Crystal & Symmetry & Case & Functional & Remark & Result \\
\hline
a-HfO$_2$/a-InGaZnO$_4$ stack & - & In atom (bonded to 6 O at 2.11 to 2.33 Å; 4.5 Å into the amorphous InGaZnO4 from the interface) in a stack & PBEsol ΔSCF on HSE06 geometries & atoms' shifts narrowly missed their lab check; one small model of the interface & ΔBE(In 3d) vs. the amorphous InGaZnO$_4$ interior mean -0.10 eV; In 3d BE shift due to initial-state effects, relative to the average BE inside the a-InGaZnO$_4$ layer -0.15 eV; final-state contribution to the In 3d core-level shift relative to the mean line inside the amorphous InGaZnO$_4$ 0.05 eV \\
tetragonal ZrTiAs & I4/mmm & cell and coordinates from the r²SCAN meta-GGA & r2SCAN+SOC + Boltzmann transport with a constant mean free path & not checked against measurements & Δρ$_⊥$/ρ$_0$ (orbital, averaged over three axes, Bλ = 100 T·nm) 3.2 %; Δρ$_⊥$/ρ$_0$ (orbital, averaged over three axes, Bλ = 1000 T·nm) 72 %; longitudinal orbital magnetoresistance Δρ/ρ at Bℓ = 100 T nm, averaged over three axes 1.4 %; longitudinal orbital magnetoresistance Δρ/ρ at Bℓ = 1000 T nm, averaged over three axes 26 % \\
adsorbate-free Si(001)-(2×1) with one Sb atom immediately below the reaction site & - & reaction Si2H6(g) → Si2H5* + H* (dissociative adsorption) at the two atoms of one dimer (bare Si and bare Si), surface cell area 2.36 nm² & RPBE//r2SCAN+rVV10 & not checked against measurements & reaction energy with the separated reactants as the zero of energy, to the product -1.44 eV; E(product, best site found) − E(separated reactants) -1.64 eV \\
R3m InGaZnO$_4$ with Zr substituted for 6.25% of the In atoms (7.7×10²⁰ cm⁻³) & - & host crystal with unmixed Ga and Zn layers at its undoped r2SCAN lattice constants, regularly spaced neutral dopants, without spin-orbit effects & r2SCAN & not checked against measurements & free-electron-to-donor ratio n/N$_D$ 1 \\